We ran GGA-PBEsol on the (100) surface of As2Ga3P [Pmn2_1, No. 31] (4.0 Å film) and found that its mean distance to the nearest neighbour is 2.347 Å, its distance between the film's outermost nuclei is 2.577 Å and its shortest distance between two atoms is 2.285 Å.

We ran GGA-PBE on the (010) surface of GeSb2SnTe5 [Cm, No. 8] (6.2 Å film) and found that its mean distance to the nearest neighbour is 2.812 Å, its distance between the film's outermost nuclei is 3.727 Å and its shortest distance between two atoms is 2.729 Å.

When the (100) surface of GePd4Si [C2/m, No. 12] (9.9 Å film) is calculated with GGA-PBEsol, the mean distance to the nearest neighbour is 2.421 Å, the distance between the film's outermost nuclei is 7.835 Å and the shortest distance between two atoms is 2.359 Å.

We ran LDA on a sheet of Ta3CrTe8 (remark: not the ground state) and found that its mean distance to the nearest neighbour is 2.669 Å, its height between the outermost atoms is 3.934 Å, its lattice constant a is 3.542 Å, its lattice constant b is 12.26 Å and its mean distance from Te to its 3 nearest neighbours is 2.739 Å.

When the (10-10) surface of wurtzite ZnTe [P63mc] (7.5 Å film) is calculated with GGA-PBE, the mean distance to the nearest neighbour is 2.596 Å, the distance between the film's outermost nuclei is 5.507 Å and the shortest distance between two atoms is 2.551 Å.

We ran GGA-PBEsol on the (100) surface of O6ScSr2V [I4/m, No. 87] (5.5 Å film) and found that its mean distance to the nearest neighbour is 1.931 Å, its distance between the film's outermost nuclei is 4.906 Å and its shortest distance between two atoms is 1.693 Å.

When the (11-20) surface of germanium carbide [R-3m, No. 166] (9.8 Å film) is calculated with GGA-PBE, the mean distance to the nearest neighbour is 1.738 Å, the distance between the film's outermost nuclei is 8.546 Å and the shortest distance between two atoms is 1.327 Å.

We ran GGA-PBEsol on the (100) surface of Mo2Nb [Fmmm, No. 69] (7.9 Å film) and found that its mean distance to the nearest neighbour is 2.555 Å, its distance between the film's outermost nuclei is 6.249 Å and its shortest distance between two atoms is 2.424 Å.

When the (100) surface of B4V3 [Immm, No. 71] (7.4 Å film) is calculated with GGA-PBEsol, the mean distance to the nearest neighbour is 1.929 Å, the distance between the film's outermost nuclei is 5.931 Å and the shortest distance between two atoms is 1.709 Å.

When a sheet of In2SeS [Cm] (2 layers) is calculated with PBE+D3(BJ), the mean distance to the nearest neighbour is 2.578 Å, the height between the outermost atoms is 13.67 Å and the mean spacing of the layers is 8.210 Å.

When the (110) surface of LiPtSc2 [Fm-3m, No. 225] (9.2 Å film) is calculated with r²SCAN, the mean distance to the nearest neighbour is 2.754 Å and the shortest distance between two atoms is 2.623 Å.

When a 2D form of Bi2O4Sr [C2/m, No. 12] (2 layers) is calculated with PBE+D3(BJ), the mean distance to the nearest neighbour is 2.150 Å, the height between the outermost atoms is 16.39 Å and the mean spacing of the layers is 9.597 Å.

When the (11-20) surface of MgZn4S5 [R3m] (7.8 Å film) is calculated with r²SCAN, the mean distance to the nearest neighbour is 2.285 Å, the distance between the film's outermost nuclei is 6.266 Å and the shortest distance between two atoms is 2.245 Å.

When the (010) surface of NbO5V [Cm, No. 8] (9.3 Å film) is calculated with GGA-PBEsol, the mean distance to the nearest neighbour is 1.734 Å, the distance between the film's outermost nuclei is 8.456 Å and the shortest distance between two atoms is 1.588 Å.

We ran GGA-PBE on the (100) surface of O4TaTi [I-4m2, No. 119] (5.9 Å film) and found that its mean distance to the nearest neighbour is 1.918 Å, its distance between the film's outermost nuclei is 5.022 Å and its shortest distance between two atoms is 1.817 Å.

We ran GGA-PBE on the (11-20) surface of Ba2OS [P3m1, No. 156] (6.9 Å film) and found that its mean distance to the nearest neighbour is 2.605 Å, its distance between the film's outermost nuclei is 5.125 Å and its shortest distance between two atoms is 2.417 Å.

When the (10-10) surface of AuCuSn2 [P-3m1, No. 164] (14.7 Å film) is calculated with GGA-PBEsol, the mean distance to the nearest neighbour is 2.641 Å, the distance between the film's outermost nuclei is 13.08 Å and the shortest distance between two atoms is 2.593 Å.

We ran GGA-PBEsol on a (100)-oriented slab of hafnium(IV) oxide (about 8 Å thick, with Se for the outermost O) and found that its mean distance to the nearest neighbour is 2.139 Å, its height between the outermost atoms is 8.571 Å and its distance from a replaced site to the nearest atom of the rest of the film is 2.522 Å.

When the (11-20) surface of Bi3Pd2Pt [R-3c, No. 167] (7.4 Å film) is calculated with GGA-PBEsol, the mean distance to the nearest neighbour is 2.763 Å, the distance between the film's outermost nuclei is 5.918 Å and the shortest distance between two atoms is 2.750 Å.

We ran GGA-PBEsol on the (010) surface of MoTa2W [Immm, No. 71] (9.2 Å film) and found that its mean distance to the nearest neighbour is 2.714 Å, its distance between the film's outermost nuclei is 6.912 Å and its shortest distance between two atoms is 2.678 Å.

We ran GGA-PBE on a (11-20)-oriented slab of aluminium nitride (about 8 Å thick, with In for the outermost Al) and found that its mean distance to the nearest neighbour is 1.940 Å, its height between the outermost atoms is 6.682 Å and its distance from a replaced site to the nearest atom of the rest of the film is 2.144 Å.

We ran GGA-PBE on the (110) surface of CHf3N2 [I4/mmm, No. 139] (11.4 Å film) and found that its mean distance to the nearest neighbour is 2.225 Å, its distance between the film's outermost nuclei is 9.331 Å and its shortest distance between two atoms is 2.150 Å.

We ran GGA-PBE on the (100) surface of GaBP2 [P-4m2] (8.8 Å film) and found that its mean distance to the nearest neighbour is 2.113 Å, its distance between the film's outermost nuclei is 7.968 Å and its shortest distance between two atoms is 1.897 Å.

When the (11-20) surface of LiRh [P-6m2] (6.6 Å film) is calculated with GGA-PBEsol, the mean distance to the nearest neighbour is 2.571 Å, the distance between the film's outermost nuclei is 5.897 Å and the shortest distance between two atoms is 2.514 Å.